Simulation summary

## reaction SiH* → H* + Si* on Si-terminated Mo3Si(110) precovered with 5.9 O per nm², A = 1.35 nm²
rev-vdW-DF2 results
remark: the layer rearranges into a higher form than its reference, and a lower one may exist
Si-H distance in the transition state (breaking bond): 1.83 Å
magnitude of the transition state's imaginary frequency (rigid slab): 218 cm-1
net Bader charge on the adsorbate in the transition state: -0.16 e
zero-point correction to the forward barrier: -0.05 eV

## H loss from SiH3N(CH3)2* to give SiH2N(CH3)2* and H* on the Si-terminated (112) facet of tetragonal-phase MoSi2 already carrying 14.5 F adatoms per nm², A = 1.24 nm²
rev-vdW-DF2 results
remark: the layer has a lower arrangement that the search missed; the barrier may be too high, as the path starts above the reactants' lowest state; the surface itself rearranges; the layer rearranges into a higher form than its reference, and a lower one may exist; may include a further rebuilding of the surface
Si-H distance in the transition state (breaking bond): 2.00 Å
magnitude of the transition state's imaginary frequency (rigid slab): 689 cm-1
net Bader charge on the adsorbate in the transition state: 0.04 e
zero-point correction to the forward barrier: -0.07 eV

## decomposition of SiHOCH(CH3)2* into SiOCH(CH3)2* and H* over Si/Ti-terminated TiSi2(131) in the C54 phase (lattice constants ordered a < b < c)
rev-vdW-DF2 results
Si-H distance in the transition state (breaking bond): 2.83 Å
magnitude of the transition state's imaginary frequency (rigid slab): 141 cm-1
net Bader charge on the adsorbate in the transition state: -0.68 e
zero-point correction to the forward barrier: -0.08 eV

## the reaction SiHCl3* → SiCl3* + H* on Si-terminated CoSi2(111) precovered with 2.7 Me-amd per nm², 1.49 nm² cell, Me-amd: N,N'-dimethylacetamidinate
rev-vdW-DF2 results
remark: the layer has a lower arrangement that the search missed; the barrier may be too low, as DFT didn't follow the whole path
Si-H distance in the transition state (breaking bond): 1.77 Å
magnitude of the transition state's imaginary frequency (rigid slab): 614 cm-1
net Bader charge on the adsorbate in the transition state: -0.51 e
zero-point correction to the forward barrier: -0.14 eV